At the rev-vdW-DF2 level, the reaction Nb(CH2)(CH3)* → Nb(CH3)* + CH2* on Si-terminated NbSi2(10-12) shows a Nb-C distance in the transition state (breaking bond) of 3.13 Å, a magnitude of the transition state's imaginary frequency (rigid slab) of 64 cm-1, a net Bader charge on the adsorbate in the transition state of -0.37 e and a zero-point correction to the forward barrier of -0.02 eV.